- WMn(010) slab (space group Cmm2), t_film = 4.2 Å: MACE-MPA-0 (machine-learned potential) surface energy γ 2.5 J m-2
- HfPtSi2(100) slab (space group Pmn21), t_film = 8.2 Å: revPBE (remark: doubtful: it includes the strain energy of another functional's geometry) surface energy γ 1.0 J m-2